According to r2SCAN meta-GGA, Y2Ir5InGa2 in P4/mbm, no. 127 has a colour CIELAB (L*) of 79, a colour CIELAB (a*) of -2, a colour CIELAB (b*) of 7 and a colour CIELAB (C*) of 8.

According to r2SCAN+rVV10, Mg3(TeO3)2Cl2 in C2/m, no. 12 has a calculated band gap of 3.9 eV.